First-principles data

1. oxygen vacancy in amorphous In–Ga–Zn–O (In:Ga:Zn = 1:2:1), 171-atom sample no. 3: HSE06 (relaxed in HSE06) + transition-state theory with r2SCAN prefactors (remark: a learned potential made the glass; not checked against measurements; corrected for the glass's own relaxation) log10 of the diffusivity's Arrhenius prefactor in cm²/s (charge +2, 100 to 400 °C) -2.5